crystal	space group	theory	ΔH_f [eV/atom]
AlInY2C	P4/mmm	r2SCAN	-0.53
Zr2BaNaF11	I41/a	r2SCAN	-4.01